{"formula": "SrCa4P8", "sg": "C2/m", "case": "P vacancy, site 4i at 0.45 0 0.34, in the growth that favours it most", "xc": "r²SCAN with HSE06 band edges", "defect formation energy at the valence band maximum (q = +3) [eV]": 1.01, "defect formation energy at the valence band maximum (q = +2) [eV]": 0.42, "defect formation energy at the valence band maximum (q = +1) [eV]": 0.39, "defect formation energy at the valence band maximum (q = 0) [eV]": 2.23, "defect formation energy at the valence band maximum (q = -1) [eV]": 4.16}